Computed values

YbFeRuP2 (I-4m2) / r²SCAN / volume 15 Å³/atom
SrMoO4 (#125) / r²SCAN+rVV10 / energy of formation -2.8 eV/atom; vs experimental value: SrMoO4 (I41/a): formation enthalpy = -1561.1 kJ/mol, or -2.6966 eV/atom (298 K)
HgHfF6 (#148) / r²SCAN / volume 16 Å³/atom
KLi2LaF6 (#123) / DD-r²SCANH with spin-orbit coupling / excess of the least direct gap over the band gap by DD-r2SCANH 0.02 eV
KMoO2N (#8) / r²SCAN / energy of formation -1.6 eV/atom
CsInW2O8 (#147) / r²SCAN / density 5.17 g/cm³ / energy above competing phases 23 meV/atom / cohesive energy 5.74 eV/atom
Cs2Mo3As3 (#187), species: O2 / r²SCAN+rVV10 / energy given off on taking up O2 7.32 eV per molecule / mass that the first step takes up as O2 5.2 %
TaNbB4 (Cmcm) / r²SCAN, from the Fermi surface / mean plasma frequency 8.23 eV